First-principles data

According to HSE06, La substituting for Ba in BaYB12 in Fm-3m (1 in 4) has a density of states within about 0.4 eV of the Fermi level of 0.082 states/eV per atom. At the r2SCAN+D3(BJ)-ATM level, a neutral hydrogen interstitial defect in V-Au compound VAu$_4$ in Fmmm (supercell of 30 atoms) shows a density of states within about 0.4 eV of the Fermi level of 0.424 states/eV per atom, a spin polarisation near the Fermi level of -0.47 %, a net spin moment of the cell of 0.117 μB and a largest spin moment on one atom of 2.074 μB. According to PBEsol, platinum incorporated on the rhodium sublattice (site 1 of 2) in Ti-Rh-Al compound Ti$_6$Rh$_7$Al$_{16}$ in Fm$\bar{3}$m (1 out of 7) has a density of states within about 0.4 eV of the Fermi level of 0.493 states/eV per atom. At the HSE06 level, a neutral hydrogen interstitial defect in Mg-Zr-Pt compound MgZr$_2$Pt$_2$ in P4/mbm (supercell of 30 atoms) shows a density of states within about 0.4 eV of the Fermi level of 0.498 states/eV per atom. According to HSE06, the Zr-Ni-Al compound ZrNi$_2$Al$_5$ in I4/mmm has a density of states within about 0.4 eV of the Fermi level of 0.232 states/eV per atom. According to r2SCAN+SOC, a neutral hafnium vacancy defect in Hf-Zr-Au-Ag compound HfZrAuAg in P4mm (supercell of 32 atoms) has a density of states within about 0.4 eV of the Fermi level of 0.571 states/eV per atom. According to r²SCAN, the Zr-Sc-Nb-Rh compound Zr$_5$ScNbRh$_5$ in P1 (well-separated dopants) has a density of states within about 0.4 eV of the Fermi level of 0.669 states/eV per atom and an interaction energy of the pair (negative for attraction) of -0.124 eV. According to r2SCAN+SOC, antimony incorporated on the bismuth sublattice in Ag-Sn-Bi compound Ag$_4$SnBi in F$\bar{4}$3m (1 out of 4) has a density of states within about 0.4 eV of the Fermi level of 0.339 states/eV per atom. At the LDA level, Mg2Nb16C9 in Cm (far pair) shows a density of states within about 0.4 eV of the Fermi level of 0.556 states/eV per atom. According to rVV10, neutral antisite molybdenum on the selenium sublattice (site 3 of 6) in TaWMoSe$_6$ (tantalum tungsten molybdenum selenide) in Cm (supercell of 27 atoms) has a density of states within about 0.4 eV of the Fermi level of 0.340 states/eV per atom. At the PBEsol level, germanium incorporated on the tellurium sublattice in bismuth oxytelluride (Bi$_2$O$_2$Te) in I4/mmm (1 out of 5) shows a density of states within about 0.4 eV of the Fermi level of 0.087 states/eV per atom. At the r²SCAN level, zirconium incorporated on the hafnium sublattice in HfWSi (hafnium tungsten silicide) in Pnma (1 out of 8) shows a density of states within about 0.4 eV of the Fermi level of 0.368 states/eV per atom.